Calculated properties

Formula  Symmetry  Case  Method  Remark  Result
cubic PbHfO3  Pm-3m  -  GGA-PBEsol  -  mean electron effective mass 0.26 electron masses
C4H12AuN2O6  #15  fixed C4H12CuN2O6 cell  rVV10  -  density of states within about 0.4 eV of the Fermi level 0.111 states/eV per atom
Ta4WTe10  #160  -  rev-vdW-DF2  -  calculated band gap 0.00 eV
Ba3ZrTi2O9  #38  -0.5% equibiaxial strain in (001)  GW (G0W0 from r2SCAN)  -  calculated band gap 3.66 eV
Ti4CrMoPt2  #123  -  MS-B86bl  doubtful: the cells may be in different spin or electronic states, so their differences needn't come from the stated change  density of states within about 0.2 eV of the Fermi level 0.707 states/eV per atom
CdNiOS  #129  -  r²SCAN  -  density of states within about 0.2 eV of the Fermi level 0.510 states/eV per atom
TaTiCo3Cu  #160  -  r²SCAN  doubtful: the cells may be in different spin or electronic states, so their differences needn't come from the stated change  density of states within about 0.2 eV of the Fermi level 1.130 states/eV per atom
SrAsP2  #2  -  r²SCAN  -  volume 23.7 Å³ per atom